First-principles data

At the HSE06 on r2SCAN geometries level, Co diffusing interstitially in titanium diboride (P6/mmm, hexagonal) (remark: not checked against measurements; a hybrid on so coarse a k-mesh is unreliable in a metal) shows an in-plane migration barrier, (001) plane of 0.23 eV. According to r2SCAN meta-GGA, Pt migration by the vacancy mechanism in MoSi2 (I4/mmm) (on Si's site, paired with a vacancy of Si) (remark: not checked against measurements; an upper bound; activation energies built on it missed their lab check) has an in-plane migration barrier, (001) plane of 1.06 eV, an upper bound on the barrier to 3D long-range migration, E_m of 2.98 eV and a maximum saddle-point energy of the dopant-moving jumps, with the lowest dopant–vacancy pair as zero of 0.35 eV. At the DFT (PBEsol) level, As diffusing interstitially in 4H-carborundum (path: the lowest for long-range travel within one plane, charge +1) (remark: a change of spin could lower the barrier; not checked against measurements) shows a migration energy of 2.47 eV. According to DFT (PBEsol), diffusion of the Ru self-interstitial along the Σ5 (210)[001] symmetric tilt grain boundary in CsCl-type RuAl (remark: not checked against measurements; the defect's lowest form includes an antisite, and might come apart) has an energy barrier to migration along [001] of 0.97 eV, an energy barrier to migration along [1-20] of 1.94 eV, a minimum migration barrier over directions, relative to the bulk value of 0.90 eV and a migration barrier in the easiest direction minus the bulk's, plus the segregation energy of -2.27 eV. According to optB86b-vdW on r2SCAN geometries, Cu diffusion by exchange with a vacancy in molybdenum monophosphide (P-6m2, hexagonal) (on Mo's site, paired with a vacancy of Mo) (remark: not checked against measurements; a structure wasn't relaxed in its final electronic state; a saddle isn't fully relaxed; activation energies built on it missed their lab check) has an in-plane migration barrier, (001) plane of 3.75 eV, an upper bound on the barrier to 3D long-range migration, E_m of 4.90 eV and a maximum saddle-point energy of the dopant-moving jumps, with the lowest dopant–vacancy pair as zero of 0.28 eV. At the r2SCAN meta-GGA level, the Mo vacancy on bcc Mo(321) (ideal cut) (remark: this method missed its lab check on pure metals' adatoms) shows a migration energy barrier in the [-111] direction of 1.07 eV and a sum of the formation and migration energies for diffusion along [-111] of 1.64 eV. According to PBEsol on r2SCAN geometries, Al migration by the vacancy mechanism in ZrN (Fm-3m) (on Zr's site, paired with a vacancy of Zr) (remark: not checked against measurements; activation energies built on it missed their lab check) has a barrier to long-range 3D migration of 4.18 eV and a maximum saddle-point energy of the dopant-moving jumps, with the lowest dopant–vacancy pair as zero of 2.01 eV. According to r2SCAN meta-GGA, interstitial Si in Mo3Si (Pm-3n) (remark: this method missed its lab check on diffusion in compounds; its lowest form is Si on Mo's site plus Mo interstitial; a lower path may exist; the path's top is no true saddle, so the barrier is a little low) has a migration energy of 0.54 eV, an activation energy for diffusion (formation + migration), stoichiometric crystal at 300 °C of 7.01 eV and an E_TS with the unreconstructed defect as the energy zero of 0.07 eV. At the RPBE level, Hf(ads) on the CrB-type HfAl(001) surface (Al/Hf termination) (ideal cut) (remark: the same calculation in r2SCAN missed its lab check on pure metals' adatoms; its lowest form is Hf on Al's site plus Al adatom; a lower path may exist; uses lower magnetic states in which it wasn't relaxed; this ideal face wouldn't be stable in equilibrium) shows an energy barrier to migration at right angles to [100] of 2.17 eV, a ΔE_mig (⊥ [100], relative to lowest metastable state on path) of 1.72 eV and an E_TS − E(unreconstructed defect) for migration across [100] of 1.02 eV. At the r2SCAN meta-GGA level, an Al self-interstitial in Ni₅Al₃ (Cmmm, orthorhombic) (with the a axis shorter than b) (remark: this method missed its lab check on diffusion in compounds; its lowest form is Al on Ni's site plus Ni interstitial; a lower path may exist) shows an E_m (∥ a) of 1.08 eV, an activation energy for diffusion along a (formation + migration), stoichiometric crystal at 300 °C of 5.15 eV, an E_m (∥ a) from the lowest metastable minimum on the path of 0.61 eV, an activated-state energy for defect transport in the a direction, measured from the unreconstructed structure of 0.60 eV, a b-axis migration barrier of 1.51 eV and a b-axis diffusion activation energy, E_f + E_m, stoichiometric crystal at 300 °C of 5.59 eV. According to RPBE, N diffusing interstitially in rock-salt titanium(IV) carbide (path: the lowest for long-range travel) (remark: not checked against measurements) has a migration energy of 2.76 eV. According to RPBE on r2SCAN geometries, Ni diffusion by exchange with a vacancy in tantalum(IV) carbide (Fm-3m, cubic) (on C's site, paired with a vacancy of C) (remark: not checked against measurements; activation energies built on it missed their lab check) has a barrier to long-range 3D migration of 2.56 eV and a maximum saddle-point energy of the dopant-moving jumps, with the lowest dopant–vacancy pair as zero of 2.08 eV. According to RPBE on r2SCAN geometries, Cu diffusion by exchange with a vacancy in tantalum heminitride (P-31m, trigonal) (on Ta's site, paired with a vacancy of Ta) (remark: not checked against measurements; activation energies built on it missed their lab check) has an in-plane migration barrier, (001) plane of 3.16 eV, an upper bound on the barrier to 3D long-range migration, E_m of 3.31 eV and a maximum saddle-point energy of the dopant-moving jumps, with the lowest dopant–vacancy pair as zero of 2.99 eV. At the RPBE level, Y on Si's site paired with one Si vacancy in yttrium monosilicide (Cmcm, orthorhombic) (remark: the same calculation in r2SCAN missed its lab check on diffusion in compounds; a lower path may exist) shows a b-axis migration barrier of 3.82 eV and a b-axis diffusion activation energy, E_f + E_m, stoichiometric crystal at 300 °C of 8.73 eV. At the r2SCAN meta-GGA level, diffusion of the Al self-interstitial along the (211) twin boundary in θ-CuAl2 (remark: not checked against measurements; the defect's lowest form includes an antisite, and might come apart; may depend on the cell's width) shows an energy barrier to migration along [01-1] of 1.19 eV, a migration energy in the plane, orthogonal to [01-1] of 1.23 eV, a minimum migration barrier over directions, relative to the bulk value of 0.30 eV and a migration barrier in the easiest direction minus the bulk's, plus the segregation energy of -0.44 eV. According to HSE06 on r2SCAN geometries, Co diffusing interstitially in Ta₄N₅ (I4/m, tetragonal) (remark: not checked against measurements; a lower path may be missing; a hybrid on so coarse a k-mesh is unreliable in a metal) has a barrier to long-range 3D migration of 5.18 eV. At the RPBE on r2SCAN geometries level, Pd diffusing interstitially in titanium disilicide (Fddd, orthorhombic) (axes a < b < c) (remark: not checked against measurements) shows a barrier to long-range 3D migration of 0.88 eV and a transition-state solution energy of Pd, highest saddle, vs. elemental bulk Pd of 2.86 eV. According to RPBE, Ru-Si divacancy in ruthenium monosilicide (Pm-3m, cubic) (remark: the same calculation in r2SCAN missed its lab check on diffusion in compounds) has a migration energy of 2.21 eV, an activation energy for diffusion (formation + migration), stoichiometric crystal at 300 °C of 3.72 eV and a migration barrier E_m (reference: lowest metastable intermediate on the minimum-energy path) of 2.21 eV. According to r2SCAN meta-GGA, Si vacancy hopping in titanium carbosilicide (P6₃/mmc, hexagonal) (self-diffusion) (remark: not checked against measurements; activation energies built on it missed their lab check) has an in-plane migration barrier, (001) plane of 0.63 eV. At the HSE06 on r2SCAN geometries level, Cu migration by the interstitial mechanism in Ti2AlN (P63/mmc) (remark: not checked against measurements; a hybrid on so coarse a k-mesh is unreliable in a metal) shows an in-plane migration barrier, (001) plane of 0.58 eV. At the DD-PBE0 level, diffusion of the O self-interstitial in bulk rock-salt MgO (charge -2) (remark: not checked against measurements; no finite-size charge correction) shows an E_m of 0.34 eV. According to DFT (PBEsol), As migration by the interstitial mechanism in bixbyite In2O3 (Ia-3) (path: the lowest for long-range travel, charge +3) (remark: not checked against measurements) has a migration energy of 1.53 eV. At the RPBE on r2SCAN geometries level, Ag migration by the vacancy mechanism in TaSi2 (P6222) (on Ta's site, paired with a vacancy of Ta) (remark: not checked against measurements; an upper bound; a lower path may be missing; activation energies built on it missed their lab check) shows a barrier to long-range 3D migration of 5.30 eV and a maximum saddle-point energy of the dopant-moving jumps, with the lowest dopant–vacancy pair as zero of 3.66 eV. At the RPBE level, a lone aluminum atom adsorbed on the (210) plane of its own fcc crystal (Al) (ideal cut) (remark: the same calculation in r2SCAN missed its lab check; this ideal face wouldn't be stable in equilibrium) shows a migration energy barrier in the [001] direction of 0.51 eV and an energy barrier to migration at right angles to [001] of 0.68 eV.